Simulation summary

LDA gives MnSe (space group F-43m, cubic) (spins alternating (001) planes) a magnetic moment of 0.00 Bohr magnetons per atom.
PET-OMat-S (machine-learned potential) predicts that V$_{6}$AlSiC$_{4}$ (space group P-6m2, hexagonal) has an elastic modulus C$_{44}$ of 165.6 GPa.